## V_O near the SiO<sub>2</sub>/Si(001) interface, 0.1 Å into the Si from interface 1, total charge 0, reaction: Si-Si + HCl → Si-Cl + H-Si
r²SCAN + harmonic transition-state theory results
remark: one path at one site in one model; only H's modes are counted; no tunnelling; not checked against measurements
kinetic isotope effect on the forward rate, hydrogen over deuterium (at 125 °C): 2.3
kinetic isotope effect on the forward rate, hydrogen over deuterium (at 400 °C): 1.8
kinetic isotope effect on the reverse rate, hydrogen over deuterium (at 125 °C): 2.7
kinetic isotope effect on the reverse rate, hydrogen over deuterium (at 400 °C): 1.9